Calculated properties

indium gallium phosphide In6GaP7 [#160] by SevenNet-0 (machine-learned potential) -> bulk modulus 58 GPa
MgLi2SiS4 [#31] by PET-OMat-S (machine-learned potential) -> bulk modulus 41 GPa
In2AlAs2Sb [Imm2] by PET-OMat-S (machine-learned potential) -> bulk modulus 48 GPa
In2PSb [#160] by PET-MAD-S 1.6 (machine-learned potential) -> bulk modulus 52 GPa
C [Fd-3m], at 1.5 GPa by PBE -> bulk modulus 438 GPa [measured: C (diamond, Fd-3m) at ambient pressure: bulk modulus 442 GPa]
Ga4Te3Se [#156] by PET-OMat-S+D3(BJ) (machine-learned potential) -> bulk modulus 24 GPa
B2NP [P-6m2] by PET-MAD-S 1.6+D3(BJ) (machine-learned potential) -> bulk modulus 103 GPa
B2 NiGa by PBE -> bulk modulus 148 GPa
Al7P2As5 [#160] by PET-MAD-S 1.6 (machine-learned potential) -> bulk modulus 71 GPa
dicobalt phosphide (Co2P) [#225] by LDA -> bulk modulus 266 GPa
InBSb2 [#115] by PET-MAD-S 1.6 (machine-learned potential) -> bulk modulus 62 GPa
Sr3PBi [P-6m2] by PET-OMat-S (machine-learned potential) -> bulk modulus 25 GPa
intermetallic MoRu2Al [#225] by r2SCAN -> bulk modulus 264 GPa
intermetallic MgHf2Ti [#25] by SevenNet-0 (machine-learned potential) -> bulk modulus 87 GPa
tin silicide SnSi5 [#12] by GFN1-xTB (tight binding) -> bulk modulus 77 GPa
tin platinum sulfide SnPtS4 [#156] by r²SCAN+D3(BJ) -> bulk modulus 43 GPa
zirconium(IV) telluride (ZrTe2) [#205] by r²SCAN+D3(BJ) -> bulk modulus 68 GPa
Ga4P2AsSb [#8] by GFN1-xTB (tight binding) -> bulk modulus 62 GPa
Mg3H4O5 [P-3m1] by PBEsol+D3 -> bulk modulus 82 GPa
BaSrBiCl [P4/mmm] by r2SCAN -> bulk modulus 29 GPa
alpha-elemental tin [#227] by GFN1-xTB (tight binding) -> bulk modulus 59 GPa [measured: bulk modulus 42.6 GPa (α (diamond cubic))]
B2 RuGa by PBEsol -> bulk modulus 228 GPa
palladium nickel silicide Pd3Ni3Si2 [#47] by SevenNet-l3i5 (machine-learned potential) -> bulk modulus 190 GPa
AuCdSn2 [P-6m2] by SevenNet-l3i5 (machine-learned potential) -> bulk modulus 51 GPa